Computed values

Compound	Symmetry	Case	Theory	Result
ZnAg2La	-	(11-20)-cut slab, ≈11-Å-thick layer with the outermost Ag substituted by Cu, indices in the ordered crystal's lattice basis	PBEsol	mean distance to the closest neighbouring atom 2.691 Å; vertical distance between the top and bottom atoms 8.941 Å; shortest interatomic distance between a substituted site and the remainder of the film 2.465 Å
MgGa	Cmcm	(100) surface, 9.8 Å film	r2SCAN	mean distance to the closest neighbouring atom 2.624 Å; slab thickness between the outermost nuclei 8.150 Å; shortest interatomic contact 2.512 Å